Relaxed structures from a DFT study of SiMe3(OMe) adsorbed on bare monoclinic ZrO2(-111)

They can include metastable forms and reference structures, such as a clean host or a free molecule. Learned potentials proposed many of the starting structures, and made any amorphous part.

A slab (C4H12O73SiZr36), relaxed in r2SCAN+rVV10 with the first 36 atoms held:
126
Lattice="11.9703 0 0 -4.9808 11.1149 0 0 0 30" pbc="T T F"
O 8.003 3.232 5
O 2.352 6.937 5
O -3.298 10.642 5
O 10.682 0.442 5.446
O 5.032 4.147 5.446
O -0.619 7.852 5.446
O 4.436 0.532 5.537
O -1.214 4.237 5.537
O 5.106 7.942 5.537
O 8.232 0.659 5.926
Zr 9.528 2.347 5.899
O 2.582 4.364 5.926
Zr 3.877 6.052 5.899
O -3.069 8.069 5.926
Zr -1.773 9.757 5.899
O 1.8 2.027 6.142
O 8.12 5.732 6.142
O 2.47 9.437 6.142
Zr 3.832 2.599 6.155
Zr -1.819 6.304 6.155
Zr 4.501 10.009 6.155
Zr 6.307 0.128 6.431
Zr 0.589 0.353 6.428
Zr 0.657 3.833 6.431
Zr 6.909 4.058 6.428
Zr 6.976 7.538 6.431
Zr 1.258 7.763 6.428
O 5.876 2.143 6.948
O 0.226 5.848 6.948
O 6.546 9.553 6.948
O -0.562 2.257 7.149
O 5.758 5.962 7.149
O 0.108 9.667 7.149
O 8.593 3.098 7.498
O 2.943 6.803 7.498
O -2.708 10.508 7.498
O 3.77 2.963 8.142
O -1.868 6.685 8.122
O 4.451 10.39 8.141
O 6.699 0.223 8.514
O 1.048 3.911 8.513
O 7.364 7.636 8.505
O 0.255 0.323 8.729
O 6.557 4.007 8.738
O 0.906 7.721 8.741
Zr 5.537 2.074 9.047
Zr 6.206 9.482 9.042
Zr -0.089 5.774 9.052
O 4.249 0.467 9.169
O -1.401 4.167 9.166
O 4.92 7.894 9.175
Zr -0.292 2.303 9.284
Zr 6.037 6.015 9.298
Zr 0.41 9.704 9.318
Zr 8.612 3.618 9.5
Zr 2.954 7.322 9.528
Zr -2.668 11.015 9.491
O 9.745 1.732 9.63
O 4.105 5.428 9.603
Zr -2.857 7.532 9.73
O -1.54 9.132 9.664
Zr 8.439 0.124 9.773
Zr 2.801 3.876 9.773
O 1.78 1.896 10.093
O 8.081 5.605 10.056
O 2.472 9.316 10.074
O 7.301 1.986 10.308
O 1.658 5.687 10.281
O -3.995 9.417 10.286
O -1.195 6.524 10.624
O 4.548 2.919 10.672
O 5.262 10.377 10.665
O -0.21 2.86 11.343
O 6.082 6.585 11.313
O 0.499 10.368 11.301
O 8.953 3.659 11.63
O 3.338 7.346 11.612
O -2.371 11.101 11.642
O -3.172 7.497 11.843
O 8.148 0.07 11.893
O 2.459 3.792 11.889
O 0.764 7.672 12.082
Zr 1.553 1.818 12.256
Zr 7.704 2.074 12.381
Zr 7.74 5.598 12.36
Zr 2.129 9.183 12.439
Zr -3.599 9.498 12.36
Zr 2.069 5.861 12.469
Zr 4.548 3.332 12.643
O 6.581 3.887 12.569
Zr -1.121 7.061 12.565
Zr 5.224 10.743 12.631
O 0.276 0.244 12.696
Zr -1.26 3.65 12.826
O 0.126 5.316 12.939
Zr 5.103 7.273 12.945
O 6.478 8.992 12.902
Zr -0.462 10.981 12.902
O 5.819 1.564 13.015
O 4.084 5.291 13.175
O -1.724 9.105 13.238
O 9.609 1.765 13.292
O -2.338 5.463 13.317
O 4.063 9.226 13.331
O 3.31 1.76 13.366
O 6.686 6.396 13.805
O 0.984 9.996 13.828
O 0.383 2.711 13.899
O 2.38 7.221 14.05
H -0.378 1.275 15.191
C 0.379 2.066 15.16
H 1.361 1.625 15.361
H 2.657 4.563 15.631
H 4.986 6.64 15.74
Si 2.508 7.053 15.682
H 0.984 5.107 15.784
H 4.601 8.369 15.907
H 0.168 2.789 15.953
C 2.009 5.299 16.115
C 4.286 7.358 16.183
H 0.344 8.104 16.257
H 1.64 9.284 16.287
C 1.386 8.256 16.55
H 2.051 5.12 17.193
H 4.408 7.27 17.266
H 1.451 8.142 17.636
